At the PBEsol+SOC level, copper metasilicate (CuSiO3) (Pmma, No. 51) (remark: not the ground state) shows a largest local magnetic moment (spin contribution) of 0.634 μB and a largest magnitude of the atomic orbital moment μ_L of 0.035 μB.

According to hybrid DFT (HSE06), Pb2NiF6 (P-3, No. 147) (in the Sn2NiF6 lattice) has a largest local magnetic moment (spin contribution) of 1.802 μB.

According to OFR2, Cs2KCuF6 (Fm-3m) has a largest local magnetic moment (spin contribution) of 1.089 μB.

According to r2SCAN+rVV10, Ba2CuNiO4 (C2/m, No. 12) has a largest local magnetic moment (spin contribution) of 0.564 μB.

According to DFT (LDA), CaMnSi2O6 (R-3) (-2% uniaxial strain along [11-20]) has a largest local magnetic moment (spin contribution) of 4.553 μB.

At the DFT (r2SCAN) level, MgMn5SSe5 (Cm, No. 8) (remark: not the ground state) shows a largest local magnetic moment (spin contribution) of 4.607 μB.

At the hybrid DFT (HSE06) level, EuIn2O4I (P4/mmm) shows a largest local magnetic moment (spin contribution) of 6.001 μB.

At the DFT (r2SCAN) level, Mn4Pd3Cu (P4/mmm, No. 123) (remark: not the ground state) shows a largest local magnetic moment (spin contribution) of 4.233 μB.

When unstrained V2O3 (R-3c) is measured, the ordered moment is 1.2 μB (for V). At the hybrid DFT (HSE06) level, karelianite (vanadium(III) oxide) ((10-10) plane strained biaxially by -1.2%) shows a largest local magnetic moment (spin contribution) of 1.659 μB, a strain energy of 3.070 meV per atom and an average in-plane normal stress (+ tensile, − compressive) of -4.036 GPa.

According to PBEsol+SOC, TlErTe2 (R-3m, No. 166) (remark: not the ground state) has a largest local magnetic moment (spin contribution) of 2.422 μB.

At the optB88-vdW level, CaMnS2O8 (C2/m, No. 12) shows a largest local magnetic moment (spin contribution) of 4.506 μB.

At the rVV10 level, Mo2TiS3Se3 (R3, No. 146) (in the Zr2TiS3Se3 lattice) shows a largest local magnetic moment (spin contribution) of 1.460 μB.

According to r2SCAN+D3(BJ), AgCuAsO4 (I-4) (+1.5% shear strain between [100] and [001]) has a largest local magnetic moment (spin contribution) of 0.655 μB, a strain energy of 0.207 meV per atom and a shear stress of 0.336 GPa.

According to r2SCAN+rVV10, InFeB2O6 (R-3, No. 148) (ε = +2% along [11-20], all other strain components zero) (remark: not the ground state) has a largest local magnetic moment (spin contribution) of 4.134 μB.

At the r2SCAN+rVV10 level, Mn2CoAl (F-43m, No. 216) (+4.5% shear deformation between [110] and [001]) (remark: doubtful: the run may have ended in a false, metastable or unconverged electronic or spin state) shows a largest local magnetic moment (spin contribution) of 3.647 μB.

According to r2SCAN+rVV10, Tl2MnSnS4 (I-42m) has a largest local magnetic moment (spin contribution) of 4.376 μB.